| Crystal | Space group | System | Functional | VBM depth below vacuum [eV] |
|---|---|---|---|---|
| ordered HfS₀.₅Se₁.₅ | P2₁/m | ultrathin sheet, 2-layer slab | HSE06+D3(BJ) | 6.2 |
| Zn₄CdSeTe₄ (112̄0) surface | R3m | d_slab = 8.6 Å | PBEsol+D3(BJ) | 5.3 |